First-principles data

Within PBE+D3(BJ), the tungsten molybdenum tantalum sulfide WMoTa2S8 in P3m1 (biaxially strained by -1.5% in the (0001) plane, cell otherwise fixed) is found to have a density of states within about 0.4 eV of the Fermi level of 0.314 states/eV per atom, an energy relative to the unstrained cell of 7.684 meV/atom and a mean in-plane stress, positive in tension of -4.433 GPa.
Within PBE+D3(BJ), AuBiS2 in P3m1 (on the lattice of AuInS2) is found to have a mean distance to the nearest neighbour of 2.567 Å and a mean distance from the Bi site to its 4 nearest neighbours of 2.739 Å.